Computed values

Compound & Symmetry & Case & Method & Change of net moment [μB] \\
\hline
Ti₄Fe₃CaO₁₂ & Im3̄ & neutral Ca-site vacancy (V_Ca), Ca-rich & r2SCAN+U & 2 \\
brucite Mg(OH)2 & P-3m1 & neutral Mg vacancy, Mg-rich & r2SCAN+rVV10 & 0.0 \\